First-principles data

r²SCAN, with a core hole gives hexagonal yttrium platinum phosphide (YPtP) (No. 187) (element: Pt) a mean Pt 4f7/2 core-level binding energy from core-hole calculations of 72.21 eV and a span of 4f7/2 XPS binding energies over all platinum sites of 0.00 eV.